revPBE0 run on hafnium diselenide (R-3m, #166) finished: calculated energy band gap = 1.78 eV; vs measured: HfSe2 (CdI2 type, P-3m1): band gap = 1.13 eV (indirect, optical absorption)
GGA-PBEsol run on Sc-Ni-Zn compound ScNi2Zn (Immm, #71) finished: calculated energy band gap = 0.00 eV
ωB97X run on Pb4SSe2Te (Pmm2, #25) finished: calculated energy band gap = 4.49 eV
r2SCANh run on CaIn2O4 (Cmcm) finished: calculated energy band gap = 3.18 eV; vs measured: CaIn2O4 (Pnma): band gap = 3.2 eV (powder, approximate, RuO2-loaded photocatalyst)
GW (G0W0@r2SCAN) run on Cd4Pb2Se5Te (P3m1), at 0.5 GPa finished: calculated energy band gap = 1.13 eV
HSE run on Y-Hf-Pd-Cu compound YHfPdCu (F-43m, #216) finished: calculated energy band gap = 0.00 eV
HSE run on KAgZnSeS (P-1, #2) finished: calculated energy band gap = 2.57 eV
AM05 run on Ta3Cr5 (P4/mmm) finished: calculated energy band gap = 0.00 eV
DFT-LDA run on InAl3N2P2 (Cm, #8) finished: calculated energy band gap = 0.00 eV
HISS+SOC run on GeBi4STe6 (P-3m1) (remark: doubtful: the gap is so narrow that the bands may be crossed or inverted) finished: calculated energy band gap = 0.06 eV
BLYP run on Lu2ZrN3 (lutetium zirconium nitride) (P-3m1, #164), on the lattice of Y2ZrN3 finished: calculated energy band gap = 0.00 eV
rVV10 run on SnZnS2 (tin zinc sulfide) (R3m, #160), at 1 GPa finished: calculated energy band gap = 0.85 eV